Computed values

| Formula | Symmetry | System | Theory | Remark | Result |
|---|---|---|---|---|---|
| SrCu2AsF8 | P-1 | - | TM | doubtful: it includes the strain energy of another functional's geometry | energy of formation -2.20 eV/atom |
| alpha-sodium carbonate | - | (0001)-plane biaxial strain: -1.5%, cell clamped out of plane | M06-SX | - | computed smallest direct gap 5.347 eV |